Within r2SCAN+rVV10//rev-vdW-DF2, a CH overlayer on Al-terminated D023-ZrAl3(110) (1.47 nm² cell) (remark: not checked against measurements; lies above a mixture of thinner and denser layers in rev-vdW-DF2) is found to have a mean reaction energy per adsorbate for forming the adlayer from CH4(g) and H2(g), at 2.0 nm⁻² of 1.44 eV.

Within PBEsol, 4-atom Fe cluster on the Ti(0001) surface (lowest heaped or upright form) (remark: includes a change of the slab's own moment; the program warned about an electronic state; the slab's magnetism may be an artefact; its magnetic state differs between methods) is found to have a smallest Fe-Fe separation within the cluster of 2.25 Å, a shortest bond length to surface Ti of 2.24 Å, a cluster net spin magnetic moment from Hirshfeld analysis of 6.7 μ_B and a cluster–support adhesion energy, E_adh (gas-phase cluster fixed in the adsorbed geometry as reference, positive for binding) of 9.96 eV.